Computed values

Na4ZnTeO6 (space group C2) / r2SCAN shifted to the HSE06 gap / refractive index at long wavelengths 1.74 / electronic permittivity 3.04 / refractive index at 589 nm 1.77 / birefringence at long wavelengths 0.034 / birefringence at 589 nm 0.037 / Abbe number 40
hexagonal Ta2GeC (space group P63/mmc) / r2SCAN (remark: metallic, and in good metals electrons carry most of the heat) / electronic thermal conductivity by Wiedemann Franz at 300 K 40 W/(m K) / bulk over shear modulus 1.98 / longitudinal sound speed 5.37 km/s / transverse sound speed 2.95 km/s / mean sound speed 3.29 km/s / Debye temperature 405 K / minimum lattice thermal conductivity 1.1 W/(m K)
hexagonal TmRhIn (space group P-62m) / r2SCAN / mean Bader charge (Tm) 1.58 e / mean Bader charge (Rh) -1.52 e / mean Bader charge (In) -0.06 e
hexagonal ZrCu2Zn3 (space group P63/mmc) / r2SCAN / reflectance (450 nm) 43 % / reflectance (550 nm) 54 % / reflectance (633 nm) 61 % / reflectance (650 nm) 61 %